1. amorphous In-Zn oxide (In:Zn = 1:2), Zn atom (bonded to 4 O; 2.75 Å from the defect) at an O vacancy (charge +2; the missing O was bonded to 1 In and 3 Zn; nearest metals Zn at 2.3 Å, In at 2.4 Å, Zn at 2.8 Å, Zn at 2.9 Å and Zn at 3.0 Å): r2SCAN (remark: such values missed their lab check; a learned potential made the glass) ⁶⁷Zn quadrupole coupling C_Q (eQV_zz/h) 42.8 MHz, η_Q 0.47
2. amorphous Ga-Zn oxide (Ga:Zn = 1:2), Zn atom (bonded to 5 O; to 4 O without the defect; 3.91 Å from the defect) at interstitial H (charge -1; as H on metal; nearest metals Ga at 1.5 Å, Ga at 2.6 Å, Zn at 2.9 Å, Zn at 3.0 Å and Ga at 3.1 Å): r2SCAN (remark: such values missed their lab check; a learned potential made the glass; usually not the lowest form at this charge; includes a lasting rearrangement of the glass) ⁶⁷Zn quadrupole coupling C_Q (eQV_zz/h) 11.8 MHz, η_Q 0.19
3. amorphous In-Zn-O with In:Zn = 1:3, Zn atom (bonded to 3 O; to 4 O without the defect; 2.67 Å from the defect) at an O vacancy holding one H (charge +1; as H on metal; the missing O was bonded to 4 Zn; nearest metals Zn at 1.9 Å, Zn at 2.0 Å, Zn at 2.1 Å, Zn at 2.7 Å and Zn at 3.4 Å): r2SCAN (remark: such values missed their lab check; a learned potential made the glass; the sign means little, as η is near 1) ⁶⁷Zn quadrupole coupling C_Q (eQV_zz/h) 51.6 MHz, η_Q 0.95
4. amorphous In-Zn oxide (In:Zn = 1:5), Zn atom (bonded to 4 O at 1.91 to 2.03 Å) (the 3rd highest in coupling of 3 such), defect-free, quenched sample 4: LAK on r2SCAN geometries (remark: such values missed their lab check; a learned potential made the glass) ⁶⁷Zn quadrupole coupling C_Q (eQV_zz/h) -19.3 MHz